underdense amorphous InGaZnO$_{4}$ of density 5.53 g/cm³, Ga atom (with a share of the trapped electrons; neighbours O at 1.87, 1.88 and 1.92 Å; nearest metal Ga at 2.40 Å; 4.55 Å from the defect) at an O vacancy holding one H (charge -1; as H on metal; the missing O was bonded to 1 In and 2 Ga; nearest metals Ga at 1.6 Å, In at 2.1 Å, Ga at 2.5 Å, Zn at 3.4 Å and In at 3.5 Å) by r2SCAN ΔSCF (remark: not checked against measurements; a learned potential made the glass; metals trap two of the electrons, and in HSE06 such forms are almost never as stable as charge +1; includes a lasting rearrangement of the glass; without the cell's charged background, about 0.2 eV higher per unit of positive charge) -> Ga 2p core-level binding energy shift relative to the Ga average in the defect-free film -0.37 eV